First-principles data

α-cristobalite SiO₂(101) surface with 4.9 single silanol groups/nm², reaction O-H* + NbF5 → O-NbF4* + HF (first ligand exchange), simulation box cross-sectional area: 1.63 nm2 / r2SCAN+rVV10 (remark: charges from the smooth valence density) / effective Bader charge at the TS geometry of the Nb atom taking part in the reaction 3.10 e / effective Bader charge at the TS geometry of the F atom taking part in the reaction -0.71 e